First-principles data

Hg2SeS [No. 115]
functional: DFT-r2SCAN
volume per atom: 27.7 Å^3/atom